DFT results

* CH3 adsorbate on Ru(10-15) predosed with 2.2 tmm per square nanometre, 1.35 nm² cell, tmm: trimethylenemethane: rev-vdW-DF2 (remark: the layer rearranges into a lower form than its reference; the layer has a lower arrangement that the search missed; the search may have missed a lower arrangement of the layer) nearest surface Ru distance from adsorbate C 2.16 Å, nearest surface Ru distance from adsorbate H 2.01 Å, r_max(C–H), adsorbate-internal bonds 1.14 Å
* CH2C(C)CH adsorbed on the Al/Ru-terminated RuAl(110) surface: rev-vdW-DF2 nearest surface Ru distance from adsorbate C 1.86 Å, nearest surface Al distance from adsorbate C 2.18 Å, maximum C-C bond length within the adsorbate 1.49 Å, r_max(C–H), adsorbate-internal bonds 1.11 Å